Calculations on TiAuAg2 (110) (space group P4/mmm, no. 123) (4.8 Å film) with GGA-PBEsol yield a net moment of 0.35 μB per atom.

Calculations on a neutral Cu interstitial in fluorite calcium fluoride (24-atom cell, Ca-rich) with LDA (remark: doubtful: it includes the strain energy of another functional's geometry) yield a defect formation energy of 5.15 eV.

Calculations on MgSiP2 (space group Pna21) with GGA-PBE yield an energy of formation of -0.45 eV per atom.

With PBE+D3(BJ), we obtain for an ultrathin sheet of CaNiPI (space group R3m, no. 160) (2 layers) a density of states within about 0.2 eV of the Fermi level of 0.800 states/eV per atom, a spin polarisation near the Fermi level of 10.34 % and a largest spin moment on one atom of 0.284 μB.